Calculated properties

At the RPBE//r²SCAN+rVV10 level, the reaction N-H* + SiMe3(NMe2) → N-SiMe3* + HNMe2 (first ligand exchange) on (101) face of low cristobalite (SiO$_{2}$) carrying 4.9 NH$_{2}$ per nm² (1.63 nm² cell) (remark: r2SCAN+rVV10 missed its lab check on barriers; the surface is metastable, as it has a lower form) shows an activation barrier (from the adsorbed state) of 1.50 eV, a transition-state energy (relative to the separated reactants) of 1.75 eV, a reverse barrier (from the adsorbed products) of 1.61 eV and an overall barrier (largest rise from any state to a later one, desorption included) of 1.75 eV. According to r²SCAN+rVV10, the etch step *NH + HF(g) → F (on 1 Ga) + *NH-H (HF splitting its H-F bond) on GaN(10$\bar{1}$0) with all outermost Ga and N atoms singly capped by F and H respectively (0.99 nm² cell) (remark: not checked against measurements) has an activation barrier (from the adsorbed state) of 1.69 eV, a transition-state energy (relative to the separated reactants) of 1.06 eV and a reverse barrier of 0.35 eV. According to HSE06-D3(BJ)//r²SCAN+rVV10, the reaction Si-H* + B2H6 → Si-B2H5* + H2 (ligand exchange on a hydrogen-ended surface) on Si(100)-(2×1)-H with singly H-terminated dimer atoms (1.18 nm² cell) (remark: not checked against measurements; other bonds change too) has an activation barrier (from the adsorbed state) of 1.31 eV, a transition-state energy (relative to the separated reactants) of 1.05 eV, a reverse barrier (from the adsorbed products) of 1.17 eV and an overall barrier (largest rise from any state to a later one, desorption included) of 1.31 eV. According to r²SCAN+rVV10, the reaction Mg-O + HF → Mg-F + H-O of one molecule with one Mg-O bond in MgSiO$_{3}$ with an amorphous structure (at one 2.02 Å bond picked for a low product, with the attacked Mg bonded to 5 O, and the leaving O to 1 Si and 2 Mg at angles of 91° and 137° to the bond) (remark: barely checked against measurements; a learned potential made the glass; other bonds change too; probably about 0.2 eV too low, to judge by coupled cluster on molecules; the search is unsure in glasses with a metal; a higher saddle may lie on the way) has an activation barrier (from the molecule's lowest state beside the bond) of 1.03 eV. At the r²SCAN+rVV10 level, the reaction Hf(NMe2)4 → Hf(NMe2)3* + NMe2* (Hf(NMe2)4 = tetrakis(dimethylamido)hafnium) at a full inhibitor layer of CF3COOH (bound by CF3COOH → C2O2F3* + ½ H2; 6.3 per nm²) on bare Ru(0001) surface (1.57 nm² cell) (remark: not checked against measurements; from a constrained structure, not a true saddle; the adsorbed precursor is ionized, so this holds only at about one per cell; the inhibitors move aside, over an unknown barrier) shows an activation barrier (from the adsorbed state) of 5.89 eV. According to r²SCAN+rVV10, the reaction Si-H* + SiMe3(NMe2) → Si-NMe2* + SiHMe3 (SiMe3(NMe2) = (dimethylamino)trimethylsilane) on β-Si3N4(0001) with 6.0 Si-H and 6.0 NH per nm² (1.50 nm² cell) (remark: this method missed its lab check on barriers) has an activation barrier (from the adsorbed state) of 2.17 eV and a transition-state energy (relative to the separated reactants) of 1.61 eV. At the r²SCAN+rVV10 level, the reaction MoCl4* + H2 → MoHCl3* + HCl on AlN(0001) with 0.75 ML NH$_{2}$ and 0.25 ML NH$_{3}$ on the surface Al atoms, after the reaction N-H* + MoCl$_{5}$ → N-MoCl$_{4}$* + HCl (1.00 nm² cell) (remark: not checked against measurements; the polar slab has an unscreened field; the precursor's own reaction is doubtful) shows an activation barrier (from the adsorbed state) of 1.31 eV, a transition-state energy (relative to the separated reactants) of 1.30 eV, a reaction energy (from the separated reactants to the adsorbed products) of 0.63 eV, a reaction energy (from the separated reactants to the separated products) of 1.08 eV and a desorption energy of the gaseous product of 0.45 eV. At the HSE06-D3(BJ)//r²SCAN+rVV10 level, the reaction CoCp(CO)2 → Co(C5H5)(CO)* + CO (CoCp(CO)2 = dicarbonyl(cyclopentadienyl)cobalt) on Cu2O(100) with 5.6 bridging OH per nm² (a model of copper's native oxide) (1.43 nm² cell) (remark: r2SCAN+rVV10 missed its lab check on barriers; a structure isn't fully relaxed) shows an activation barrier (from the adsorbed state) of 1.40 eV and a transition-state energy (relative to the separated reactants) of 0.55 eV. At the r²SCAN+rVV10 level, the etch step (*Si)2(*SiH)GeH + H(g) → (*Si)2GeH2 + *SiH• (H• breaking the Ge-Si dimer bond, from the Ge side) on Si$_{0.5}$Ge$_{0.5}$(100)-(2×1) with its dimer atoms each bearing one H (at a site where one Ge atom starts bonded to H at 1.54, Si at 2.40, Si at 2.41, Si at 2.44 Å, 1.22 nm² cell) (remark: this method missed its lab check on barriers; no saddle was found; one random arrangement of the alloy; semilocal DFT tends to lower or remove radicals' barriers) shows an activation barrier (from the start of the path) of 0.00 eV. According to HSE06-D3(BJ)//r²SCAN+rVV10, the reaction H* + H* → H2(g) (recombinative desorption) at two neighbouring top atoms (C-H and C-H) on hydrogen-covered 4H-SiC(000$\bar{1}$) (0.98 nm² cell) (remark: r2SCAN+rVV10 missed its lab check on barriers; a spin crossing wasn't calculated) has an activation barrier of 4.72 eV. According to optB88-vdW//r²SCAN+rVV10, the reaction [C5H7O2]* + Hf(OtBu)4 → OtBu* + [C5H7O2]Hf(OtBu)3* (Hf(OtBu)4 = tetrakis(tert-butoxo)hafnium) at a full inhibitor layer of acetylacetone (enol) (bound by Hacac + OH* → C5H7O2* + H2O; 3.3 per nm²) on a-HfO$_{2}$ with an OH site density of 6.7 sites/nm² (1.19 nm² cell) (remark: not checked against measurements; a higher saddle may lie on the way; an unconfirmed saddle; crowded by its periodic images; one patch of a glass that a learned potential made) has an activation barrier (from the adsorbed state) of 3.56 eV. According to optB88-vdW//r²SCAN+rVV10, the reaction Ru(dmbd)(CO)3 → Ru(dmbd)(CO)2* + CO* (Ru(dmbd)(CO)3 = tricarbonyl(2,3-dimethylbutadiene)ruthenium) at a full inhibitor layer of acetylacetone (enol) (bound by Hacac → C5H7O2* + ½ H2; 3.4 per nm²), less one molecule per cell, on clean (100) surface of TiN (1.78 nm² cell) (remark: not checked against measurements; its electronic state is in doubt) has an activation barrier (from the adsorbed state) of 1.23 eV.